tetragonal TiFe3Ni12 in P4/mmm by r²SCAN → net magnetic moment μ 1.02 Bohr magnetons per atom